Calculated properties

crystal  space group  theory  result
Ba2Pd6SiB  R-3m  r2SCAN  absolute value of the nuclear quadrupole coupling constant of boron 0.328 MHz; highest B NQR frequency 0.164 MHz
orthorhombic intermetallic SrPdIn<sub>3</sub>  Pnma  r2SCAN  absolute value of the nuclear quadrupole coupling constant of palladium 12.9 MHz; highest Pd NQR frequency 3.74 MHz
tetragonal intermetallic Cr<sub>2</sub>NiRh<sub>5</sub>  I4/mmm  r2SCAN  absolute value of the nuclear quadrupole coupling constant of nickel 4.90 MHz; highest Ni NQR frequency 2.45 MHz
La4Co2Pd  I-42d  r2SCAN  absolute value of the nuclear quadrupole coupling constant of cobalt 84.6 MHz; highest Co NQR frequency 16.5 MHz; EFG tensor eigenvalue V<sub>zz</sub> for Pd -9.69 ×10²¹ V/m²; asymmetry parameter of the electric field gradient at Pd 0.00; absolute value of the nuclear quadrupole coupling constant of palladium 155 MHz; highest Pd NQR frequency 46.4 MHz
rhombohedral ZnNi<sub>2</sub>SbO<sub>6</sub>  R3  r²SCAN+U  absolute value of the nuclear quadrupole coupling constant of antimony 68.5 MHz; highest Sb NQR frequency 20.0 MHz
triclinic KHSeO<sub>3</sub>  P-1  r2SCAN  absolute value of the nuclear quadrupole coupling constant of hydrogen 0.198 MHz; highest H NQR frequency 0.155 MHz; EFG tensor eigenvalue V<sub>zz</sub> for Se -38.7 ×10²¹ V/m²; asymmetry parameter of the electric field gradient at Se 0.48
rhombohedral intermetallic HfTa<sub>2</sub>Nb<sub>2</sub>  R-3m  r2SCAN  absolute value of the nuclear quadrupole coupling constant of tantalum 466 MHz; highest Ta NQR frequency 99.9 MHz; EFG tensor eigenvalue V<sub>zz</sub> for Nb 1.51 ×10²¹ V/m²; asymmetry parameter of the electric field gradient at Nb 0.00; absolute value of the nuclear quadrupole coupling constant of niobium 11.7 MHz; highest Nb NQR frequency 1.94 MHz
tetragonal intermetallic TiPd<sub>2</sub>Pt  P4/mmm  r2SCAN  absolute value of the nuclear quadrupole coupling constant of palladium 113 MHz; highest Pd NQR frequency 33.5 MHz
tetragonal calcium bismuth iron oxide (CaBiFe<sub>2</sub>O<sub>6</sub>)  I4mm  r²SCAN+U  absolute value of the nuclear quadrupole coupling constant of bismuth 286 MHz; highest Bi NQR frequency 47.7 MHz; EFG tensor eigenvalue V<sub>zz</sub> for Fe 2.61 ×10²¹ V/m²; asymmetry parameter of the electric field gradient at Fe 0.66
tetragonal barium gold gallium germanide (BaAuGa<sub>2</sub>Ge)  I-4m2  r2SCAN  absolute value of the nuclear quadrupole coupling constant of gallium 9.55 MHz; highest Ga NQR frequency 5.46 MHz; EFG tensor eigenvalue V<sub>zz</sub> for Ge -13.0 ×10²¹ V/m²; asymmetry parameter of the electric field gradient at Ge 0.00; absolute value of the nuclear quadrupole coupling constant of germanium 61.5 MHz; highest Ge NQR frequency 10.2 MHz
tetragonal lanthanum gallium silicide (LaGaSi)  I4<sub>1</sub>md  r2SCAN  absolute value of the nuclear quadrupole coupling constant of gallium 13.7 MHz; highest Ga NQR frequency 7.35 MHz; EFG tensor eigenvalue V<sub>zz</sub> for Si -2.97 ×10²¹ V/m²; asymmetry parameter of the electric field gradient at Si 0.55
orthorhombic Ra<sub>2</sub>LaCu<sub>2</sub>CoO<sub>7</sub>  Pmmm  r²SCAN+U  absolute value of the nuclear quadrupole coupling constant of cobalt 126 MHz; highest Co NQR frequency 26.4 MHz
monoclinic Rb<sub>2</sub>Ag<sub>2</sub>ZrSe<sub>2</sub>S<sub>2</sub>  C2  r²SCAN+rVV10  absolute value of the nuclear quadrupole coupling constant of zirconium 5.53 MHz; highest Zr NQR frequency 1.53 MHz; EFG tensor eigenvalue V<sub>zz</sub> for Se 10.7 ×10²¹ V/m²; asymmetry parameter of the electric field gradient at Se 0.85; EFG tensor eigenvalue V<sub>zz</sub> for S 5.93 ×10²¹ V/m²; asymmetry parameter of the electric field gradient at S 0.51
trigonal intermetallic LaNiPdGa  P-3m1  r2SCAN  absolute value of the nuclear quadrupole coupling constant of nickel 25.9 MHz; highest Ni NQR frequency 12.9 MHz; EFG tensor eigenvalue V<sub>zz</sub> for Pd 6.85 ×10²¹ V/m²; asymmetry parameter of the electric field gradient at Pd 0.00; absolute value of the nuclear quadrupole coupling constant of palladium 109 MHz; highest Pd NQR frequency 32.8 MHz
Ba2MnPt4Ga3  P-4m2  r2SCAN  absolute value of the nuclear quadrupole coupling constant of manganese 23.9 MHz; highest Mn NQR frequency 7.16 MHz
tetragonal Ca<sub>3</sub>ZnON<sub>2</sub>  P4/mmm  r2SCAN  absolute value of the nuclear quadrupole coupling constant of oxygen 1.34 MHz; highest O NQR frequency 0.402 MHz; EFG tensor eigenvalue V<sub>zz</sub> for N 4.04 ×10²¹ V/m²; asymmetry parameter of the electric field gradient at N 0.00; absolute value of the nuclear quadrupole coupling constant of nitrogen 2.00 MHz; highest N NQR frequency 1.50 MHz
triclinic ScIBr<sub>3</sub>  P-1  r²SCAN+rVV10  absolute value of the nuclear quadrupole coupling constant of iodine 2402 MHz; highest I NQR frequency 720 MHz
K2Li2CeS4  C2/m  r2SCAN  absolute value of the nuclear quadrupole coupling constant of lithium 0.041 MHz; highest Li NQR frequency 0.022 MHz; EFG tensor eigenvalue V<sub>zz</sub> for Ce 8.75 ×10²¹ V/m²; asymmetry parameter of the electric field gradient at Ce 0.07
hexagonal Y<sub>3</sub>RhIrPtZn<sub>3</sub>  P-6  r2SCAN  absolute value of the nuclear quadrupole coupling constant of zinc 6.56 MHz; highest Zn NQR frequency 1.86 MHz
orthorhombic sodium magnesium aluminum fluoride (NaMg<sub>2</sub>AlF<sub>8</sub>)  Cmmm  r2SCAN  absolute value of the nuclear quadrupole coupling constant of magnesium 3.88 MHz; highest Mg NQR frequency 1.12 MHz; EFG tensor eigenvalue V<sub>zz</sub> for Al 1.57 ×10²¹ V/m²; asymmetry parameter of the electric field gradient at Al 0.16; absolute value of the nuclear quadrupole coupling constant of aluminum 5.58 MHz; highest Al NQR frequency 1.66 MHz
tetragonal intermetallic Sc<sub>2</sub>HfRh<sub>3</sub>  P4/mmm  r2SCAN  absolute value of the nuclear quadrupole coupling constant of hafnium 212 MHz; highest Hf NQR frequency 45.4 MHz
orthorhombic copper chromium hafnium sulfide (CuCrHfS<sub>4</sub>)  Imma  r2SCAN  absolute value of the nuclear quadrupole coupling constant of chromium 4.21 MHz; highest Cr NQR frequency 2.28 MHz; EFG tensor eigenvalue V<sub>zz</sub> for Hf 3.68 ×10²¹ V/m²; asymmetry parameter of the electric field gradient at Hf 0.20; absolute value of the nuclear quadrupole coupling constant of hafnium 300 MHz; highest Hf NQR frequency 64.0 MHz
hexagonal intermetallic SrCu<sub>2</sub>Ag<sub>3</sub>  P6/mmm  r2SCAN  absolute value of the nuclear quadrupole coupling constant of copper 19.0 MHz; highest Cu NQR frequency 9.51 MHz; EFG tensor eigenvalue V<sub>zz</sub> for Ag 9.19 ×10²¹ V/m²; asymmetry parameter of the electric field gradient at Ag 0.89
orthorhombic intermetallic ScPdGa  Pnma  r2SCAN  absolute value of the nuclear quadrupole coupling constant of gallium 46.1 MHz; highest Ga NQR frequency 23.1 MHz
orthorhombic barium titanium arsenide (Ba<sub>2</sub>TiAs<sub>2</sub>)  Ibam  r²SCAN+rVV10  absolute value of the nuclear quadrupole coupling constant of titanium 21.1 MHz; highest Ti NQR frequency 4.46 MHz; EFG tensor eigenvalue V<sub>zz</sub> for As 6.49 ×10²¹ V/m²; asymmetry parameter of the electric field gradient at As 0.51; absolute value of the nuclear quadrupole coupling constant of arsenic 48.8 MHz; highest As NQR frequency 25.5 MHz
orthorhombic intermetallic ScZrAl<sub>2</sub>  Cmmm  r2SCAN  absolute value of the nuclear quadrupole coupling constant of zirconium 16.6 MHz; highest Zr NQR frequency 4.96 MHz; EFG tensor eigenvalue V<sub>zz</sub> for Al -2.54 ×10²¹ V/m²; asymmetry parameter of the electric field gradient at Al 0.06; absolute value of the nuclear quadrupole coupling constant of aluminum 9.01 MHz; highest Al NQR frequency 2.70 MHz
trigonal potassium lithium manganese bromide (KLiMnBr<sub>6</sub>)  P312  r²SCAN+U+rVV10  absolute value of the nuclear quadrupole coupling constant of lithium 0.014 MHz; highest Li NQR frequency 0.007 MHz; EFG tensor eigenvalue V<sub>zz</sub> for Mn 0.017 ×10²¹ V/m²; asymmetry parameter of the electric field gradient at Mn 0.00; absolute value of the nuclear quadrupole coupling constant of manganese 0.138 MHz; highest Mn NQR frequency 0.041 MHz
Hf2ZrV9  R-3m  r2SCAN  absolute value of the nuclear quadrupole coupling constant of zirconium 33.0 MHz; highest Zr NQR frequency 9.88 MHz
trigonal zirconium nickel gallium antimonide (Zr<sub>2</sub>Ni<sub>4</sub>GaSb)  P-3m1  r2SCAN  absolute value of the nuclear quadrupole coupling constant of gallium 51.0 MHz; highest Ga NQR frequency 25.5 MHz; EFG tensor eigenvalue V<sub>zz</sub> for Sb 7.48 ×10²¹ V/m²; asymmetry parameter of the electric field gradient at Sb 0.00; absolute value of the nuclear quadrupole coupling constant of antimony 98.2 MHz; highest Sb NQR frequency 29.5 MHz
trigonal vanadium aluminum germanide (VAlGe)  P3<sub>2</sub>12  r2SCAN  absolute value of the nuclear quadrupole coupling constant of aluminum 7.37 MHz; highest Al NQR frequency 2.21 MHz; EFG tensor eigenvalue V<sub>zz</sub> for Ge -6.86 ×10²¹ V/m²; asymmetry parameter of the electric field gradient at Ge 0.22; absolute value of the nuclear quadrupole coupling constant of germanium 32.5 MHz; highest Ge NQR frequency 5.40 MHz
orthorhombic intermetallic HfTi<sub>2</sub>Mn  Immm  r2SCAN  absolute value of the nuclear quadrupole coupling constant of titanium 19.4 MHz; highest Ti NQR frequency 4.16 MHz; EFG tensor eigenvalue V<sub>zz</sub> for Mn 3.82 ×10²¹ V/m²; asymmetry parameter of the electric field gradient at Mn 0.29; absolute value of the nuclear quadrupole coupling constant of manganese 30.5 MHz; highest Mn NQR frequency 8.99 MHz
rhombohedral nickel arsenide (Ni<sub>2</sub>As<sub>3</sub>)  R-3c  r2SCAN  absolute value of the nuclear quadrupole coupling constant of arsenic 92.3 MHz; highest As NQR frequency 47.9 MHz